First-principles data

Within rev-vdW-DF2//r2SCAN+rVV10, the ligand transfer F* + AlCl(CH3)2 → Cl* + AlF(CH3)2, which hands Cl to a top Al atom (originally bonded to 5 F; already with 2 Cl in place of as many F) on α-AlF3(01-12) at its fivefold site (1.92 nm² cell) (remark: not checked against measurements) is found to have an adsorption energy before reaction (negative if bound) of -1.92 eV.
The reaction GeH3SiH3(g) → GeH3* + SiH3* (dissociative adsorption) at the two atoms of one dimer (bare Si and bare Si) on otherwise Cl-terminated Si(001)-(2×1) (A_cell = 2.36 nm²) was studied in rev-vdW-DF2//r2SCAN+rVV10 (remark: not checked against measurements), where its reactant adsorption energy (negative if bound) equals -0.81 eV and its ΔE_rxn (separated reactants → product) equals -2.47 eV.
The etch step (*NH)(*O)Si(OH)2 + H2O(g) → (*O)Si(OH)3 + *NH2 (H2O breaking the Si-N back bond, with a neighbouring group of the surface as the proton's relay; once the site has reacted with 1 H2O) on a-Si₂N₂O (1.7 NH₂ nm⁻², 3.4 OH nm⁻², 3.4 NH nm⁻²) (reacting Si initially has nearest neighbors O at 1.62, 1.63 and 1.66 Å and N at 1.71 Å and loses its bond to the one at 1.71 Å, 1.18 nm² cell) was studied in rev-vdW-DF2//r2SCAN+rVV10 (remark: not checked against measurements; one patch of a glass that a learned potential made; one site of one small amorphous model; the surface is metastable, as it has a lower form), where its reactant adsorption energy (negative if bound) equals -0.73 eV and its ΔE_rxn (separated reactants → product, best site found) equals 0.74 eV.
The reaction N-H* + B(OiPr)3 → N-B(OiPr)2* + iPrOH (first ligand exchange) on NH₂/NH-terminated β-Si₃N₄(0001) (6.0 and 6.0 nm⁻², respectively) (A_cell = 1.50 nm²) was studied in HSE06-D3(BJ)//r2SCAN+rVV10 with a ωB97M-V cluster correction (remark: not checked against measurements), where its reactant adsorption energy (negative if bound) equals -0.81 eV, its overall reaction energy ΔE (isolated reactants → isolated products) equals -0.10 eV, its pre-desorption reaction energy E_rxn (vs. separated reactants) equals -0.55 eV and its E_des of the gas-phase product equals 0.46 eV.
The ligand transfer F* + SiCl4 → Cl* + SiFCl3, which hands Cl to a top Zr atom (originally bonded to 5 F and 3 O; already with 2 Cl in place of as many F) on fluorinated m-ZrO₂(1̄11), F areal density 18.0 × 10¹⁴ cm⁻² (1.33 nm² slab cell) was studied in HSE06-D3(BJ)//r2SCAN+rVV10 (remark: not checked against measurements; the starting surface has a lower form; the surface is metastable, as it has a lower form), where its adsorption energy before reaction (negative if bound) equals -0.63 eV, its overall reaction energy, separated reactants to separated products equals 0.16 eV, its energy of the adsorbed product state with respect to the separated reactants equals -0.22 eV and its desorption energy of the volatile product equals 0.39 eV.
The etch step H(g) → H (on the site's neighbour Si), with none of the surface's bonds parted (the first reaction of H• near the Si-Si back bond of (*Si)2SiCl2; once the site has reacted with 1 Cl2) on Si₀.₅Ge₀.₅(100)-2×1 with one Cl saturating the dangling bond of each dimer atom (near the site: one Si that starts bonded to Si at 2.33, Si at 2.35, Si at 2.35 and Ge at 2.41 Å, 1.22 nm² cell) was studied in HSE06-D3(BJ)//r2SCAN+rVV10 with a ωB97M-V cluster correction (remark: not checked against measurements; includes the strain of a crowded layer; one random arrangement of the alloy), where its reactant adsorption energy (negative if bound) equals -0.02 eV.
The reaction SiH3(g) + H* → SiH4(g) (abstraction by a radical) at a surface C atom on H-covered diamond(001)-2×1 (1.01 nm² cell) was studied in ωB97M-V//r2SCAN+rVV10 (remark: not checked against measurements), where its adsorption energy before reaction (negative if bound) equals -0.19 eV, its reaction energy ΔE, separated reactants → separated products equals 0.64 eV, its pre-desorption reaction energy, from separated reactants to adsorbed products equals 0.36 eV and its desorption energy of the gas-phase product equals 0.29 eV.
Within rev-vdW-DF2//r2SCAN+rVV10, the reaction Ti(NMe2)4 → Ti(NMe2)3* + NMe2* (dissociative adsorption) on W(110) with a 0.5 ML p(2×1) O overlayer in threefold hollow sites (in-plane supercell area 1.13 nm²) (remark: not checked against measurements) is found to have an adsorption energy before reaction (negative if bound) of -1.46 eV, a ΔE_rxn from the separated reactants to the product of -2.17 eV and a reaction energy ΔE, separated reactants → product, at the most favorable site found of -2.76 eV.
Within RPBE//r2SCAN+rVV10, the ligand transfer F* + Sn(acac)2 → acac* + SnF(acac), which hands acac to a top Hf atom (originally bonded to 5 F and 1 O) on amorphous HfO₂ with 6.7×10¹⁴ F atoms/cm² (1.19 nm² slab cell) (remark: not checked against measurements; one patch of a glass that a learned potential made; the surface is metastable, as it has a lower form) is found to have an adsorption energy before reaction (negative if bound) of -0.31 eV, an overall reaction energy, separated reactants to separated products of -0.42 eV, an energy of the adsorbed product state with respect to the separated reactants of 0.81 eV and a desorption energy of the volatile product of -1.23 eV.
The ligand transfer O* + SOBr2 → O-SOBr* + Br*, which hands Br to a top Si atom (originally bonded to 4 O) on amorphous SiO2 with 1.4 free OH per nm² (1.45 nm² cell) was studied in RPBE//r2SCAN+rVV10 (remark: not checked against measurements; one patch of a glass that a learned potential made; the site is in a strained three-membered ring; the surface is metastable, as it has a lower form), where its adsorption energy before reaction (negative if bound) equals 0.26 eV and its ΔE from the separated reactants to the product equals 0.28 eV.
The reaction BH3(g) + H* → BH2* + H2(g) (exchange with a surface group; the two bonds swap partners) at a surface Sn atom next to Ge on H/Ge(001)-(2×1) (in-plane supercell area 2.56 nm²) was studied in ωB97M-V//r2SCAN+rVV10 with a CCSD(T) cluster correction (remark: not checked against measurements), where its adsorption energy before reaction (negative if bound) equals -0.71 eV, its reaction energy ΔE, separated reactants → separated products equals 0.06 eV, its pre-desorption reaction energy, from separated reactants to adsorbed products equals 0.05 eV and its desorption energy of the gas-phase product equals 0.01 eV.
The reaction GeH4(g) → GeH3* + H* (dissociative adsorption; GeH3 goes to the In atom and H to the N atom) at two bonded surface atoms (bare In and bare N) on bare InN(101̄0) surface (in-plane supercell area 1.61 nm²) was studied in rev-vdW-DF2//r2SCAN+rVV10 (remark: not checked against measurements), where its adsorption energy before reaction (negative if bound) equals -0.34 eV and its ΔE_rxn from the separated reactants to the product equals -2.37 eV.
The ligand transfer F* + PCl3 → Cl* + PFCl2, which hands Cl to a top Ga atom (originally bonded to 3 F and 2 O) on fluorinated β-Ga2O3(010), with 11.6 F per nm² (1.37 nm² cell) was studied in RPBE//r2SCAN+rVV10 (remark: not checked against measurements; the surface is metastable, as it has a lower form), where its adsorption energy before reaction (negative if bound) equals 0.27 eV, its overall reaction energy, separated reactants to separated products equals -0.37 eV, its energy of the adsorbed product state with respect to the separated reactants equals 0.09 eV, its desorption energy of the volatile product equals -0.46 eV and its ΔE_rxn (separated reactants → separated products, lowest-energy surface configuration found) equals -0.45 eV.
The etch step (*Ge)(*GeH)2GeI + I(g) → (*GeH)2GeI2 + *Ge• (I• breaking the Ge-Ge back bond) on Ge(110) capped by a monolayer of H, one on each topmost Ge (1.36 nm² slab cell) was studied in r2SCAN+rVV10 (remark: not checked against measurements; without the halogen atom's spin-orbit coupling), where its adsorption energy before reaction (negative if bound) equals -0.60 eV and its ΔE from the separated reactants to the product equals -0.60 eV.
The reaction H(g) + SiH2Cl* → SiH2* + HCl(g) (abstraction by a radical) at a surface C atom at a step's edge on otherwise H-terminated 4H-SiC(0001) with bilayer steps (neighbouring C site occupied by H, cell area 2.62 nm²) was studied in r2SCAN+rVV10 (remark: not checked against measurements), where its adsorption energy before reaction (negative if bound) equals -0.20 eV, its reaction energy ΔE, separated reactants → separated products equals -0.03 eV, its pre-desorption reaction energy, from separated reactants to adsorbed products equals -0.10 eV and its desorption energy of the gas-phase product equals 0.08 eV.
Within RPBE//r2SCAN+rVV10, the reaction AsH2C(CH3)3(g) → AsHC(CH3)3* + H* (dissociative adsorption; AsHC(CH3)3 goes to the Ga atom and H to the As atom) at two bonded surface atoms (bare Ga and bare As) on bare GaAs(111)A(2×2) slab (in-plane supercell area 1.66 nm²) (remark: not checked against measurements) is found to have an adsorption energy before reaction (negative if bound) of 0.04 eV and a ΔE_rxn from the separated reactants to the product of 0.26 eV.
The reaction Si2H6 → SiH3* + SiH3* (dissociative adsorption) on clean Al(111) (in-plane supercell area 1.10 nm²) was studied in RPBE//r2SCAN+rVV10 (remark: not checked against measurements), where its adsorption energy before reaction (negative if bound) equals 0.14 eV and its reaction energy ΔE, separated reactants → product, at the most favorable site found equals 0.24 eV.
The reaction OH* + NH3 → NH2* + H2O (surface group's replacement) on hydroxylated rutile SnO₂(110) (4.7 terminal OH nm⁻², 4.7 bridging OH nm⁻²) (in-plane supercell area 1.29 nm²) was studied in RPBE//r2SCAN+rVV10 (remark: not checked against measurements; sensitive to the slab's thickness), where its adsorption energy before reaction (negative if bound) equals -0.20 eV and its pre-desorption reaction energy, from separated reactants to adsorbed products equals 0.25 eV.
The ligand transfer F* + B(CH3)3 → CH3* + BF(CH3)2, which hands CH3 to a top Li atom (originally bonded to 5 F) on LiF(100) surface (1.18 nm² slab cell) was studied in rev-vdW-DF2//r2SCAN+rVV10 (remark: not checked against measurements), where its adsorption energy before reaction (negative if bound) equals -0.31 eV.
Within RPBE//r2SCAN+rVV10, the reaction N2H4 → NHNH2* + H* (dissociative adsorption) on clean Ti(0001) (in-plane supercell area 1.19 nm²) (remark: not checked against measurements; its electronic state is in doubt; may bind too weakly, as it quenches the slab's magnetism in r2SCAN+rVV10; r2SCAN+rVV10's magnetism here may be an artefact) is found to have an adsorption energy before reaction (negative if bound) of -0.79 eV.
The etch step SF4(g) → F (on 1 Ti) + SF3 (on 1 O) (SF4 breaking its S-F bond) on pristine (101) facet of anatase TiO₂ (A_cell = 1.16 nm²) was studied in rev-vdW-DF2//r2SCAN+rVV10 (remark: not checked against measurements; the adsorbed state has already changed a bond), where its reactant adsorption energy (negative if bound) equals -0.95 eV.
Within rev-vdW-DF2//r2SCAN+rVV10, the reaction CBr4(g) → CBr3* + Br* (dissociative adsorption; CBr3 goes to the Sb atom and Br to the In atom) at two bonded surface atoms (bare In and bare Sb) on bare InSb(110) surface (in-plane supercell area 1.80 nm²) (remark: not checked against measurements) is found to have an adsorption energy before reaction (negative if bound) of -0.62 eV and a ΔE_rxn from the separated reactants to the product of -2.01 eV.
Within RPBE//r2SCAN+rVV10, the ligand transfer F* + GaCl3 → Cl* + GaFCl2, which hands Cl to a top Al atom (originally bonded to 4 F and 2 O) on amorphous AlOF (1.39 nm² cell) (remark: not checked against measurements; one site of one small amorphous model; the starting site has a lower form) is found to have an adsorption energy before reaction (negative if bound) of -0.27 eV and an overall reaction energy, separated reactants to separated products of 0.76 eV.
Within rev-vdW-DF2//r2SCAN+rVV10, the ligand transfer F* + AlH(CH3)2 → H* + AlF(CH3)2, which hands H to a top Hf atom (originally bonded to 6 F) on amorphous form of HfF₄ (1.39 nm² slab cell) (remark: not checked against measurements; one site of one small amorphous model) is found to have an adsorption energy before reaction (negative if bound) of -1.67 eV, an overall reaction energy, separated reactants to separated products of 0.39 eV, an energy of the adsorbed product state with respect to the separated reactants of -1.19 eV and a desorption energy of the volatile product of 1.59 eV.